When the point defect Al_Pt in a sheet of PtS2 (dopant: Al, 25%) is calculated with DFT-PBEsol, the work function Φ is 6.43 eV.
When TaNbN2(110) [Cmc21, no. 36] (4.1-Å-thick slab) is calculated with DFT-r2SCAN, the E_surf is 2.94 J/m^2.
We ran PET-OMAD-S (machine-learned potential) on GaAlAs2 [P3m1, no. 156] and found that its V/N is 22.8 Å^3/atom.
When CsKS [F-43m, no. 216] is calculated with PET-OMAD-S (machine-learned potential), the V/N is 38.4 Å^3/atom.
We ran MACE-MPA-0+D3(BJ) (machine-learned potential) on HfO2 [Pca21] and found that its heat of formation is -3.79 eV atom⁻¹. As measured, HfO2 (phase not stated) has a formation enthalpy of -1113 kJ/mol (298 K).
We ran PET-OMat-S (machine-learned potential) on Cd2HgS3 [P3m1, no. 156] and found that its VRH shear modulus G is 17.71 GPa, its Young's modulus (Voigt–Reuss–Hill average) is 47.71 GPa, its elastic constant C11 is 81.42 GPa, its elastic constant C12 is 39.89 GPa, its elastic constant C13 is 34.59 GPa and its elastic constant C33 is 86.08 GPa.
When the neutral point defect V_In (site 1 of 3) in In3GaN4 [P3m1, no. 156] (32 atoms per supercell, pure elements as reference) is calculated with revPBE+D3(BJ) (remark: doubtful: it includes the strain energy of another functional's geometry), the formation energy E_f is 6.46 eV.
We ran RPBE on K2PtS2(010) [Immm, no. 71] (6.9-Å-thick slab) and found that its CBM depth below vacuum is 2.41 eV.
When Y6Sc6In3Si2N13 [P1, no. 1] (dopants far apart) is calculated with CHGNet 0.3.0 (machine-learned potential), the pair interaction energy (negative = attractive) is -0.288 eV.
We ran DFT-PBE on AgHF2(11-20) [R-3m, no. 166] (7.4-Å-thick slab) and found that its CBM depth below vacuum is 4.07 eV.
When In4Sb3P [P-43m] is calculated with DFT (LDA) (remark: doubtful), the VRH shear modulus G is 19.26 GPa, the Young's modulus (Voigt–Reuss–Hill average) is 51.30 GPa, the elastic constant C11 is 69.08 GPa, the elastic constant C12 is 41.76 GPa, the elastic constant C44 is 24.24 GPa and the maximum zone-centre vibrational frequency of the computational cell is 280.1 cm⁻¹.
We ran DFT-PBEsol on the neutral point defect In_Ti in ZrTiInN [P-6m2, no. 187] (32 atoms per supercell, pure elements as reference) (remark: doubtful: it includes the strain energy of another functional's geometry) and found that its formation energy E_f is 3.50 eV.
When Hg substituting for Al (next to 6 Al, 2 Cu and 4 Mo) in Mo2CuAl5 [P4/mmm] (5% Hg) is calculated with DFT-PBEsol, the density of states within about 0.4 eV of the Fermi energy is 0.219 states/eV per atom.
We ran DFT-PBE on Sb2STe2 [P21/m, no. 11] and found that its mean nearest-neighbour (NN) distance of sulfur for a coordination number of 3 is 2.707 Å.
We ran DFT-PBE on ScTaGe4(110) [F222, no. 22] (4.5-Å-thick slab) and found that its work function Φ is 4.13 eV.
We ran DFT-PBE on CaMgC2N4(010) [C2/m, no. 12] (8.6-Å-thick slab) and found that its valence band maximum below the vacuum level is 4.63 eV.
When Au10SbAs [R32, no. 155] is calculated with DFT-PBEsol, the heat of formation is 0.06 eV atom⁻¹.
When MgCd2SeTe2(11-20) [P3m1, no. 156] (9.1-Å-thick slab) is calculated with HSE06@PBE, the CBM depth below vacuum is 3.64 eV.
When Ga2AlAs3 [Cm, no. 8] is calculated with DFT-r2SCAN (remark: doubtful: it includes the strain energy of another functional's geometry), the heat of formation is -0.51 eV atom⁻¹.
When a nanosheet of Ga2SeS [P3m1, no. 156] (3 layers thick) is calculated with PBE+D3(BJ), the cleavage energy E_cl is 0.31 J/m^2.
When PtIn2(110) [Fm-3m, no. 225] (9.0-Å-thick slab) is calculated with DFT-PBEsol, the work function Φ is 4.43 eV.
We ran DFT-PBEsol on the point defect Ga_Si (next to 6 Ti) in TaTi2C2Si [P3m1, no. 156] (dopant: Ga, 16.7%) and found that its a-axis length is 3.080 Å, its unit-cell edge length c is 17.71 Å, its average of the 6 shortest interatomic distances from the doping site is 2.719 Å and its relative change in mean atomic volume is 0.615 %.
When N substituting for O (site 2 of 3) in Ru3PtO8 [Cmmm] (3.12% N) is calculated with DFT-PBEsol (remark: doubtful: the average over energy may be far from the value at the Fermi level itself, and can even change the other way), the density of states within about 0.4 eV of the Fermi energy is 0.518 states/eV per atom.
When the point defect Bi_Ge (site 4 of 4) in SnSi5Ge6 [Pmm2, no. 25] (1-in-12 replacement) is calculated with DFT-r2SCAN (remark: doubtful: it includes the strain energy of another functional's geometry), the substitutional energy is 1.44 eV.